formula	space group	system	method	remark	distance between the Pd-Pd neighbours that the load stretches most (at 10.5% shear strain) [Å]	distance between the Pd-Pd neighbours that the load stretches most (at 14% shear strain) [Å]	distance between the Pd-Pd neighbours that the load stretches most (at 15.8% shear strain) [Å]	distance between the Pd-Pd neighbours that the load stretches most (at 16.6% shear strain) [Å]	distance between the Pd-Pd neighbours that the load stretches most (at 17.5% shear strain) [Å]	distance between the Pd-Pd neighbours that the load stretches most (at 19.2% shear strain) [Å]
Pd	Fm-3m	in shear on (111) along [1-10], other stresses relaxed	DFT-r2SCAN	a lower, probably false magnetic state was set aside	2.901	2.954	2.982	2.995	3.010	3.040